compound & symmetry & case & method & remark & energy of substitution [eV] \\
\hline
Y$_8$GaSe$_4$S$_3$ & R$\bar{3}$m & Br$_{\mathrm{Se}}$ defect (site 2 of 2), site fraction 1/8 & PET-MAD-S 1.6 (machine-learned potential) & - & 1.36 \\
LaPd$_4$Ag$_2$ & I4/mmm & Au$_{\mathrm{Ag}}$ defect, site fraction 1/8 & r²SCAN & - & -0.38 \\
RbNaPtAs$_2$ & Cmcm & Se$_{\mathrm{As}}$ defect, site fraction 1/16 & r2SCAN+rVV10 & - & -0.30 \\
HfZrPtSe6 & P3m1 & Sb substituting for Se (site 6 of 6), 1 in 24 & PET-MAD-S 1.6 (machine-learned potential) & doubtful: it includes the strain energy of another functional's geometry & 0.45 \\
Nb$_3$Ir & Pm$\bar{3}$n & Rh$_{\mathrm{Nb}}$ defect, site fraction 1/24 & r²SCAN & - & 0.20 \\
MoAl$_5$ & P6$_3$22 & Ge$_{\mathrm{Al}}$ defect (site 2 of 3), site fraction 1/30 & LDA & doubtful: it includes the strain energy of another functional's geometry & 0.46 \\
rock-salt MgSe & Fm-3m & P substituting for Mg, 1 in 16 & SevenNet-0+D3(BJ) (machine-learned potential) & doubtful & 3.64 \\
beta′-Mg$_9$Si$_5$ & - & Al$_{\mathrm{Si}}$ defect (site 2 of 3), site fraction 1/10 & PET-MAD-S 1.6 (machine-learned potential) & - & 0.68 \\
Hf$_2$InN & R$\bar{3}$m & As$_{\mathrm{N}}$ defect, site fraction 1/7 & PBEsol & - & 3.71 \\
Fr$_2$BeSe$_2$ & Ibam & Al$_{\mathrm{Be}}$ defect, site fraction 1/6 & SCAN+rVV10 & doubtful: it includes the strain energy of another functional's geometry & 1.16 \\
SrRu$_2$O$_6$ & P$\bar{3}$1m & Cl$_{\mathrm{O}}$ defect, site fraction 1/18 & LDA & doubtful: it includes the strain energy of another functional's geometry & 1.77 \\
HfPt$_2$S$_3$Se$_3$ & P3m1 & Sb$_{\mathrm{Se}}$ defect (site 2 of 3), site fraction 1/12 & PBEsol & doubtful: it includes the strain energy of another functional's geometry & 2.17 \\